formula, system, theory, remark, areal density of Sc(film)–Ti(electrode) contacts [per nm²], min. contact length (film Sc to electrode Ti) [Å], average Sc(film)–Ti(electrode) contact distance [Å], areal density of Al(film)–Ti(electrode) contacts [per nm²], min. contact length (film Al to electrode Ti) [Å], average Al(film)–Ti(electrode) contact distance [Å]
"capacitor at V = 0 (film: wurtzite Al0.67Sc0.33N (0001), both electrodes: TiN (111) with Ti termination)", "8 cation planes thick, ordered alloy with zigzag chains of the rarer cation, at -2% biaxial strain, rock-salt TiN strained to fit the film, abrupt single-domain model, at the interface that the polarization points toward", r2SCAN+rVV10, not checked against measurements; the electrode is strained by up to 7.5%, 26.4, 2.77, 3.65, 22.6, 3.01, 3.04